Calculated properties

Task: estimate the DFT (r2SCAN) result for the 10 non-hydroxyl O atoms (those within 4 Å of the defect) at interstitial H (charge -1; as a hydroxyl; nearest metals Zn at 2.6 Å, In at 2.8 Å, Ga at 2.9 Å, Ga at 2.9 Å and In at 3.1 Å) in low-density a-InGaZnO4 (ρ = 5.53 g/cm³) (remark: not checked against measurements; a learned potential made the glass; it may ionize in a larger cell; metals trap two of the electrons, and in HSE06 such forms are almost never as stable as charge +1; without the cell's charged background, about 0.2 eV higher per unit of positive charge).
Answer: average defect-induced change in the initial-state O 1s binding energy of the same atoms -0.05 eV

Task: estimate the DFT (r2SCAN) result for the 15 O atoms (those within 4 Å of the defect) at an O vacancy holding two H (charge 0; as two H on metals; the missing O was bonded to 1 In, 1 Ga and 1 Zn; nearest metals Zn at 1.9 Å, Ga at 1.9 Å, In at 2.3 Å, Zn at 3.4 Å and Zn at 3.5 Å) in In-Ga-Zn oxide (amorphous, 5:1:6 metal atomic ratio) (remark: not checked against measurements; a learned potential made the glass).
Answer: average defect-induced change in the initial-state O 1s binding energy of the same atoms -0.04 eV